B-Nb2O5 (C2/c), As on Nb's site by HSE06 (remark: a further charge may be stable) => lowest stable charge -2 e
carbon (C) (Fd-3m, No. 227), interstitial zinc, neutral charge state by r2SCAN + T-matrix (remark: not checked against measurements) => resonant phonon-scattering frequency 7.1 THz
gas-phase reaction LaCl3(NH3) → LaCl3 + NH3 by a collision-limit estimate on PBE0-D3(BJ) (remark: not checked against measurements) => log10 of an upper bound on the high-pressure rate constant in s⁻¹ (200 °C) 4.5, log10 of an upper bound on the high-pressure rate constant in s⁻¹ (300 °C) 6.7, log10 of an upper bound on the high-pressure rate constant in s⁻¹ (400 °C) 8.3
orthorhombic Hf0.5Zr0.5O2 MIM structure (W(001) electrodes, O excess of 6.0 atoms/nm²), interstitial O (in the electrode's outer plane that the polarization points away from; nearest its centre are O at 0.0 Å, W at 1.9 Å and W at 2.0 Å) in a stack by PBEsol on r2SCAN geometries (remark: atoms' shifts narrowly missed their lab check; one small model of the interface; the stack has a lower, rebuilt form) => initial-state W 4f binding-energy shift caused by the defect (one atom 1.9 Å from the defect's centre) 0.73 eV, initial-state W 4f binding-energy shift caused by the defect (one atom 2.0 Å from the defect's centre) 0.33 eV, initial-state W 4f binding-energy shift caused by the defect (mean over 2 atoms 2.1 Å from the defect's centre) 0.45 eV, initial-state O 1s binding-energy shift caused by the defect (one atom 2.5 Å from the defect's centre) -0.26 eV, initial-state O 1s binding-energy shift caused by the defect (one atom 2.6 Å from the defect's centre) 0.06 eV, initial-state O 1s binding-energy shift caused by the defect (one atom 2.7 Å from the defect's centre) -0.05 eV
amorphous oxide with a metal composition of In:Ga:Zn = 10:1:1, In atom (bonded to 6 O; to 5 O without the defect; 2.97 Å from the defect) at interstitial H (charge -1; as a hydroxyl; nearest metals Ga at 2.4 Å, In at 2.8 Å, In at 3.0 Å, In at 3.1 Å and In at 3.1 Å) by HSE06 on r2SCAN geometries (remark: such values missed their lab check, which had only other elements; a learned potential made the glass; metals trap two of the electrons, and in HSE06 such forms are almost never as stable as charge +1; includes a lasting rearrangement of the glass) => quadrupole coupling C_Q of ¹¹⁵In 178 MHz
oxygen vacancy in amorphous mixed In–Ga oxide, metal ratio In:Ga = 1:2, structure 1, 180 atoms per cell by HSE06 (remark: a learned potential made the glass; not checked against measurements; the RPA puts such levels lower in energy; corrected for the glass's own relaxation) => transition level below conduction band (+2/0, between each charge's most stable site) -0.22 eV
α-Al2O3 (R-3c), As migration by the interstitial mechanism, path: the lowest for long-range travel, charge -1 by HSE06 (remark: not checked against measurements) => lowest principal value of the saddle's elastic dipole less the ground state's orientation average (positive if it expands the crystal) 0.2 eV, middle principal value of the saddle's elastic dipole less the ground state's orientation average (positive if it expands the crystal) 5.9 eV, highest principal value of the saddle's elastic dipole less the ground state's orientation average (positive if it expands the crystal) 23.8 eV
Si–Ge oxidation by HO2⁻(aq) in SiGe modeled as the SiH(SiH3)2-GeH3 cluster, stepwise oxidation mechanism, 3 additional explicit waters, etchant concentration 1 mol/L by ωB97M-V/SMD//B3LYP-D4 (remark: this method missed its lab check; ωB97M-V's barriers for Ge and SiGe are far above those from measured etch rates) => gas-phase electronic part of the Gibbs energy barrier at 25 °C -83.0 kJ/mol, continuum solvation part of the Gibbs energy barrier at 25 °C 77.9 kJ/mol, zero-point part of the Gibbs energy barrier at 25 °C 2.8 kJ/mol, thermal enthalpy part of the Gibbs energy barrier at 25 °C 2.1 kJ/mol, entropic (-TΔS) part of the Gibbs energy barrier at 25 °C 50.1 kJ/mol
the reaction MoO* → Mo* + O* on Mo(110) precovered with 7.1 C per nm², 1.12 nm² cell by rev-vdW-DF2 (remark: this method missed its lab check on clean surfaces' barriers; the surface itself rearranges; the layer rearranges into a higher form than its reference, and a lower one may exist; the layer has a lower arrangement that the search missed; the search may have missed a lower arrangement of the layer; may include a further rebuilding of the surface; only an estimate, as no saddle converged) => activation barrier from the adsorbed reactant 0.92 eV
otherwise H-covered Si(110), band of the wag of SiH2 bonded to two Si (one mode per cell) at the reacting site before the step Si2H5* → SiH* + SiH4(g) (at two bonded surface atoms (Si-Si2H5 and Si-H)), 1.3 nm² cell by r2SCAN+rVV10 => harmonic wavenumber 696 cm-1, harmonic wavenumber with D in place of H 535 cm-1
fluorinated monoclinic ZrO2(-111), with 18.0 F per nm², reaction Zr(OCH3)* + F* + CH3OH(g) → Zr(OCH3)2* + HF(g) at a top Zr atom (originally bonded to already come out onto the surface, 6.4 Å from its site, and has 6 F), in a rebuilt form of the surface, 1.33 nm² cell by RPBE//r2SCAN+rVV10 (remark: not checked against measurements; includes a rearrangement of the surface; the surface has many rebuilt forms, and lower ones may exist; the surface is metastable, as it has a lower form) => reaction energy of the ligand's uptake 0.56 eV
underdense amorphous InGaZnO4 of density 4.75 g/cm³, In atom (bonded to 5 O; 2.92 Å from the defect) at interstitial H (charge -1; as a hydroxyl; nearest metals Ga at 2.6 Å, In at 2.9 Å, In at 3.0 Å, Ga at 3.8 Å and Zn at 3.8 Å) by r2SCAN (remark: such values missed their lab check, which had only other elements; a learned potential made the glass; metals trap two of the electrons, and in HSE06 such forms are almost never as stable as charge +1) => quadrupole coupling C_Q of ¹¹⁵In 144 MHz, field-gradient asymmetry η 0.55
the reaction Ta(CH3O)3(NH3)* → Ta(CH3O)2(NH3)* + CH3O* on N-terminated ε-TaN(10-11) by harmonic transition-state theory on r2SCAN+rVV10//rev-vdW-DF2 (remark: the same calculation in rev-vdW-DF2 missed its lab check on barriers) => log10 of the forward rate constant in s⁻¹ (200 °C) 9.6, log10 of the forward rate constant in s⁻¹ (300 °C) 10.6, log10 of the forward rate constant in s⁻¹ (400 °C) 11.3, log10 of the backward rate constant in s⁻¹ (300 °C, per site at unit coverages) 3.7
α-cristobalite SiO2(101) with 4.9 Si-H per nm², etch step (*O)3SiH + HF(g) + NH3(g) → (*O)2SiHF + *OH + NH3(g) (HF breaking the Si-O back bond, with NH3 as the proton's relay), 1.63 nm² cell by RPBE//r2SCAN+rVV10 (remark: r2SCAN+rVV10 missed its lab check on barriers; a higher saddle may lie on the way; the saddle covers only a later part of the step) => activation barrier (from the adsorbed state) 0.79 eV, transition-state energy (relative to the separated reactants) 0.45 eV
*CH3N(CH)CHCN(CH3)CH3 → *CH3N(CH)CHCN(CH2)CH3 + *H over Co(0001) by r2SCAN+rVV10//rev-vdW-DF2 (remark: the same calculation in rev-vdW-DF2 missed its lab check; its magnetic state may differ from rev-vdW-DF2's) => activation barrier from the adsorbed reactant 0.95 eV
gas-phase reaction ZrCl3(OtBu) → ZrCl3(OH) + Me2C=CH2 by transition-state theory on r2SCAN-D4//PBE0-D3(BJ) (remark: not checked against measurements) => log10 of the high-pressure rate constant in s⁻¹ (200 °C) -6.1, log10 of the high-pressure rate constant in s⁻¹ (300 °C) -2.6, log10 of the high-pressure rate constant in s⁻¹ (400 °C) -0.1
hydrogenated amorphous silicon nitride (SiN:H) with 20% H (modelled as Si44N62H26), reaction Si-H + CH3OH → Si-OCH3 + H2 of one molecule with one Si-H bond, at one 1.48 Å bond picked as typical, with the attacked Si bonded to 1 H and 3 N, and the leaving H to 1 Si by transition-state theory on r2SCAN+rVV10 (remark: not checked against measurements; the glass is a bond-switching model; no tunnelling or back reaction) => log10 of the prefactor in s⁻¹ (including the zero-point term, 25 °C) 14.8, log10 of the rate constant in s⁻¹ (once the molecule is beside the bond, 400 °C) -1.6, log10 of the rate per bond in s⁻¹ (in equilibrium with the gas at 1 bar, 400 °C) -11.9, log10 of the prefactor in s⁻¹ (including the zero-point term, 400 °C) 13.6, log10 of the rate constant in s⁻¹ (once the molecule is beside the bond, 900 °C) 4.6, log10 of the rate per bond in s⁻¹ (in equilibrium with the gas at 1 bar, 900 °C) -5.2
polar Pca2₁ orthorhombic Hf0.5Zr0.5O2, (111) film, 0% biaxial strain, one Hf16Zr16O64 SQS by r2SCAN (remark: not checked against measurements) => lattice constant a 5.265 Å, lattice constant b 5.052 Å, lattice constant c 5.078 Å
parallel-stacked bilayer WS2 in AbA AbA registry, ε_biaxial = +2%, registry given bottom first, anions in caps by rev-vdW-DF2 (remark: not checked against measurements; sensitive to the choice of valence shells) => energy relative to AbA BcB stacking 73.41 meV per unit cell, interlayer spacing between the facing atomic planes 3.649 Å
the gas-phase dissociative electron attachment e⁻ + SiCl2(NEtMe) → SiCl(NEtMe)⁻ + Cl by ωB97M-V//ωB97X-D3(BJ) (remark: not checked against measurements) => thermochemical threshold energy at 0 K 2.45 eV
O-Hf3 dangling bond near the amorphous-HfO2/monolayer-WS2 heterointerface, 1.5 Å into the amorphous HfO2 from interface 2, Fermi level at the VBM of monolayer WS2, against H2 molecules by HISS (remark: one site in one model; not checked against measurements) => formation energy from the H-passivated site (charge 0) 2.83 eV, formation energy from the H-passivated site (charge -1) 2.78 eV
an isolated pair of neutral Mg and Ru atoms, lowest electronic state found, relative to the separate atoms by scalar-relativistic ωB97M-V (remark: not checked against measurements) => interaction energy (1.1 Å apart) 57.97 eV, interaction energy (1.2 Å apart) 37.10 eV, interaction energy (1.3 Å apart) 24.16 eV, interaction energy (1.4 Å apart) 15.94 eV, interaction energy (1.5 Å apart) 10.23 eV, interaction energy (1.6 Å apart) 6.499 eV
Au single atom + 2 V_Se (adjacent, both top layer) in free-standing 1H-WSe2 monolayer by RPBE on r2SCAN+rVV10 geometries (remark: the same calculation in r2SCAN+rVV10 missed its lab check) => binding energy (at its deepest site, against the free atom, positive if bound) 1.97 eV, energy relative to the free atom (at the transition state for passing through) 2.43 eV, energy relative to an adatom on the pristine sheet (at its deepest site) -1.71 eV, energy relative to an adatom on the pristine sheet (at the transition state for passing through) 2.69 eV
ferroelectric Pca2_1 Hf0.5Zr0.5O2(001) film sandwiched between Ti-terminated TiN(111) electrodes under short-circuit conditions, 8 cation planes thick, ordered alloy, rock-salt TiN strained to fit the film, abrupt single-domain model, polarization counted from cubic fluorite, with 1 O added for each outermost cation at its top interface by RPBE on r2SCAN+rVV10 geometries (remark: not checked against measurements; a band edge is near the Fermi level in r2SCAN+rVV10, so carriers may spill into the film; such voltages were far off in lab checks, mostly with the wrong sign) => built-in voltage (top electron barrier minus bottom, at zero displacement field) 0.26 V